Calculated properties

PBEsol gives CaNi4S4O4 (C2/m) (remark: doubtful: the cell and its end members may not have kept one structure) a CaNi₄O₈–CaNi₄S₈ mixing energy (R-3m endmembers as reference) of 56.93 meV/atom.